We ran r2SCAN+U on Mn2ZrGe4O12 (P4/nbm) and found that its bulk/shear modulus ratio is 2.21, its P-wave velocity VP is 6.77 km s⁻¹, its transverse acoustic velocity is 3.60 km s⁻¹, its Debye-averaged speed of sound is 4.02 km s⁻¹, its ΘD is 523 K and its minimum lattice thermal conductivity κ_min is 1.5 W m-1 K-1. When RhPdAs (F-43m) is calculated with r2SCAN meta-GGA, the partial DOS of Rh 4d states at EF per eV and Rh atom is 0.74, the partial DOS of Pd 4d states at EF per eV and Pd atom is 0.41, the partial DOS of As 4s states at EF per eV and As atom is 0.040 and the partial DOS of As 4p states at EF per eV and As atom is 0.46. We ran r2SCAN meta-GGA on Ba2Co2P2N (#12) and found that its avg. Bader charge (Ba) is 1.29 e, its avg. Bader charge (Co) is 0.41 e, its avg. Bader charge (P) is -1.04 e and its avg. Bader charge (N) is -1.32 e. We ran r2SCAN meta-GGA on HoAu2 (#139) and found that its E_form is -0.96 eV atom⁻¹. We ran r2SCAN+rVV10 on Cs3Na2Sb4 (#12) and found that its mean atomic volume is 41.4 Å³ per atom. When Pt2SbSe3 (#164) is calculated with r2SCAN meta-GGA, the D(EF) is 0.31 per eV per atom. We ran r2SCAN meta-GGA on Rh5GeSi2 (#55) and found that its imaginary part of the dielectric constant due to interband transitions at 0.5 eV is 52, its imaginary part of the dielectric constant due to interband transitions at 0.75 eV is 44, its imaginary part of the dielectric constant due to interband transitions at 1 eV is 34, its imaginary part of the dielectric constant due to interband transitions at 1.25 eV is 31, its imaginary part of the dielectric constant due to interband transitions at 1.5 eV is 26 and its imaginary part of the dielectric constant due to interband transitions at 2 eV is 25. We ran HSE06 hybrid DFT on BaAlCr2O8 (#1) and found that its largest magnitude of the magnetisation integrated over one Cr-centred atomic sphere is 0.75 μB.